compound	system	theory	remark	Al-O distance in the transition state (breaking bond) [Å]	magnitude of the transition state's imaginary frequency (rigid slab) [cm-1]	net Bader charge on the adsorbate in the transition state [e]	zero-point correction to the forward barrier [eV]
Al(acac)(CH$_3$)* → Al(CH$_3$)* + acac* on the Al-terminated Ni$_2$Al$_3$(10$\bar{1}$1) surface	acac: acetylacetonate	rev-vdW-DF2	the barrier may be too low, as DFT didn't follow the whole path; DFT didn't follow the whole path	2.67	79	-1.94	-0.04